DFT results

| formula | symmetry | case | experiment | functional | remark | result |
|---|---|---|---|---|---|---|
| 15R-SiC | R3m | - | band gap = 3.0 eV (15R, indirect) | LAK | - | calculated maximum bandgap in the neighbourhood of the Fermi energy 2.781 eV; calculated E_LUMO − E_HOMO 2.781 eV |
| InAlAsSb | Pmn21 | neutral As vacancy, 32-atom cell | - | DFT-r2SCAN | - | calculated maximum bandgap in the neighbourhood of the Fermi energy 0.231 eV; calculated E_LUMO − E_HOMO 0.000 eV |
| TaNb2W5 | I4/mmm | neutral W vacancy (next to 4 Nb, 2 Ta and 2 W), 32-atom cell | - | MS0 | - | electronic density of states near the Fermi level (within about 0.4 eV) 0.616 states/eV per atom |
| La3LuW6O24 | P1 | - | - | DFT-r2SCAN | - | atomic volume 14.7 Å³ per atom |
| Cs2OsO2Cl4 | I4/mmm, No. 139 | (100)-oriented surface, thickness t = 7.2 Å | - | DFT-HSE06 | - | mean nearest-neighbor separation 2.345 Å; vertical distance between the film's topmost and bottommost nuclei 6.547 Å; shortest interatomic distance 1.719 Å |
| YHf2Zr3N6 | C2/m | (100) surface, 13.7 Å film | - | HISS | doubtful: it includes the strain energy of another functional's geometry | E_surf 1.74 J m-2 |
| CdP2 | Pna2_1, No. 33 | Sc atom occupying a Cd lattice site (Sc_Cd), substitution level 1/16 | undoped CdP2 (phase not stated): band gap = 2.02 eV | HISS | doubtful | calculated maximum bandgap in the neighbourhood of the Fermi energy 1.162 eV |
| MgO | P6_3mc, No. 186 | (11-20)-oriented surface, thickness t = 6.5 Å | MgO (Fm-3m): ionisation energy = 9.1 eV (UPS) | DFT (LDA) | - | valence band maximum below the vacuum level 5.92 eV |
| SrAgCu | P-6m2, No. 187 | (11-20)-oriented surface, thickness t = 8.9 Å | - | DFT (LDA) | doubtful: it includes the strain energy of another functional's geometry | E_surf 1.12 J m-2 |
| ZnCdTaN3 | C2/m, No. 12 | - | - | PET-OMAD-S (machine-learned potential) | - | atomic volume 11.4 Å³ per atom |
| W2Rh9Ga | P4/mmm | Zr substituting for W, 1 in 8 | - | r²SCAN+SOC | - | electronic density of states near the Fermi level (within about 0.4 eV) 0.672 states/eV per atom |
| delta-Pd2Al3 | P-3m1 | Cu substituting for Al (11-fold site), 16.7% Cu | - | DFT-r2SCAN | - | electronic density of states near the Fermi level (within about 0.4 eV) 0.334 states/eV per atom |